Simulation summary

GeSnSe4 in Imma was studied in PBEsol (remark: doubtful), where its density of states within about 0.4 eV of the Fermi energy equals 0.320 states/eV per atom.
WMoSe₂Te₂ in No. 6 (+2% uniaxial deformation along [100], cell otherwise fixed) was studied in LDA, where its density of states within about 0.4 eV of the Fermi energy equals 0.335 states/eV per atom.
Within WC, HfNb₂N₃ in No. 10 (pressure: 15 GPa) is found to have a density of states within about 0.4 eV of the Fermi energy of 0.380 states/eV per atom.
Co₃CdN in No. 221 (non-spin-polarized) was studied in PBE, where its density of states within about 0.4 eV of the Fermi energy equals 1.322 states/eV per atom.
Ti₆AlInC₂ in No. 51 (ε_biax = +3% in the (100) plane) was studied in LDA, where its density of states within about 0.4 eV of the Fermi energy equals 0.742 states/eV per atom.
Within TPSS, KFe₂S₆ in No. 227 (pressure: 8 GPa) (remark: not the ground state) is found to have a density of states within about 0.4 eV of the Fermi energy of 0.672 states/eV per atom, a spin polarization P close to the Fermi level of -19.85 % and a maximum site-projected spin moment of 1.288 μB.
Within PBEsol, NbSiC₂ in No. 160 (ordered Pm structure with 50% unlike-atom pairs) is found to have a density of states within about 0.4 eV of the Fermi energy of 0.414 states/eV per atom.
Within PBE, Re₃VS₅Se₃ in No. 156 is found to have a density of states within about 0.4 eV of the Fermi energy of 0.743 states/eV per atom and a maximum site-projected spin moment of 0.000 μB.